First-principles data

Formula, Symmetry, System, Functional, Result
Mn2CaSi2, I4/mmm, "double counting: fixed, kelvin: 600", r2SCAN+DMFT at 600 K with a fixed double counting, magnetic-ion share of the DMFT DOS at the gap edge where that share is smaller (0 if gapless or if a wide band sets the gap) 0.00 %
CsHgF2, P4/nmm, -, HSE06, calculated smallest valence-to-conduction band separation at the same k-point 1.54 eV